Calculated properties

We ran transition-state theory on RPBE with r²SCAN+rVV10's prefactor on an isolated Ti adatom on Cu(111) under 1.5% biaxial tensile strain (remark: not checked against measurements; only a scale, as the barrier is under 3 kT) and found that its adatom hop rate per path along the easy diffusion direction at 25 °C is 1.4e+12 s⁻¹, its adatom hop rate per path along the easy diffusion direction at 100 °C is 1.4e+12 s⁻¹, its adatom hop rate per path along the easy diffusion direction at 250 °C is 1.5e+12 s⁻¹ and its adatom hop rate per path along the easy diffusion direction at 400 °C is 1.6e+12 s⁻¹. We ran transition-state theory on RPBE with r²SCAN+rVV10's prefactor on one adsorbed H atom on an Ru(0001) substrate (remark: the same calculation in r2SCAN+rVV10 missed its lab check on barriers; only a scale, as the barrier is under 3 kT) and found that its adatom hop rate per path along the easy diffusion direction at 250 °C is 8.5e+11 s⁻¹ and its adatom hop rate per path along the easy diffusion direction at 400 °C is 1.7e+12 s⁻¹.